Ti solute at the Σ9(114)[1-10] STGB in fcc Cu, substitutional at a Cu site 0.6 Å from the GB plane, one solute per 1.08 nm²; r2SCAN meta-GGA (remark: this method missed its lab check); segregation energy ΔE_seg from a bulk Cu substitutional site (negative if bound): 0.08 eV